| Compound | Symmetry | Theory | Volume [Å³/atom] |
|---|---|---|---|
| Pd3PrSb2 | No. 12 | r²SCAN | 21.0 |
| MgCdZn2Se4 | I-42m | r²SCAN | 25.0 |
| Sn3AgCs | No. 107 | r2SCAN+rVV10 | 30.0 |
| GaCaP | No. 62 | r2SCAN+rVV10 | 21.5 |